Calculated properties

| Compound | Space group | Functional | Permittivity at 633 nm (ε1) | Permittivity at 633 nm (ε2) |
|---|---|---|---|---|
| tetragonal LaTiIr | P4/nmm, no. 129 | r2SCAN | 3.1 | 14 |